Simulation summary

With rev-vdW-DF2, we obtain for a sheet of ZrSn3S8 [C2/m] (2 layers) an ionization potential (IP) of 6.74 eV. Calculations on CdCoC2O6 [R-3] with PBEsol+U yield a maximum local spin moment of 2.580 μ_B. Calculations on the (11-20) surface of ordered Hg0.5Zn0.5Te [R3m] (4.4 Å thick film) with PBE+D3(BJ) yield an ionization potential (IP) of 5.13 eV. Calculations on intermetallic W4Re3 [I4mm] with LDA yield a formation energy per atom of 0.12 eV/atom. With PBEsol, we obtain for AlB2N2P [Imm2] a unit-cell parameter a of 2.662 Å, a b-axis lattice constant of 2.928 Å, a lattice parameter c of 13.91 Å, a theoretical density of 3.297 g/cm3, a mean nearest-neighbour distance of 1.690 Å and a minimum nearest-neighbour distance of 1.572 Å. Calculations on ScAl3O6 [R3] with HSE06 yield a calculated Eg of 7.22 eV. Calculations on the (110) surface of zinc-blende aluminum phosphide (9.7 Å thick film) with HSE06 yield an EA of 4.57 eV. With HSE06@PBE, we obtain for a sheet of Pt4S4Te3Se (remark: doubtful) an ionization potential (IP) of 6.59 eV.